Simulation summary

compound & space group & system & experiment & functional & theoretical electronic band gap [eV] \\
\hline
silicon dicarbide & P3̄m1 & (0001) plane strained biaxially by -0.5% & - & PBEsol0 & 1.41 \\
LaLuAl2O6 & P-3m1 & - & - & HSE06@PBE & 5.19 \\
Sc₂In₂BN₅ & R3m & - & - & PBEsol & 0.86 \\
In₅NP₂As₂ & R3m & - & - & HSE03 & 0.00 \\
GeC₅ & P3m1 & (0001) plane strained biaxially by -1.2% & - & PBEsol & 0.49 \\
PtAs2 & Pa-3 & - & band gap = 0.5 eV (polycrystal, thermal gap, approximate, sintered sample, resistivity vs temperature) & HSE06 & 0.51 \\
Ga₄B₂N₃P₃ & P3m1 & in the unit cell of Al₄B₂N₃P₃ & - & LDA & 0.00 \\
GeSi₉ & I4̄m2 & - & - & HSE06 & 1.11 \\
titania & Fm3̄m & in the unit cell of ZrO₂ & unstrained TiO2 (phase not stated): band gap = 3.05 eV (at T above 800 K) & PBE & 0.99 \\
PdNb2S6 & - & sheet, +2% biaxial strain in its plane & - & PBE & 0.00 \\
Ti2Pt2SiGe & P-4m2 & -1.2% uniaxial strain along [100] & - & PBE & 0.84 \\
BaCu2PI & I4mm & - & - & MS2 & 0.35 \\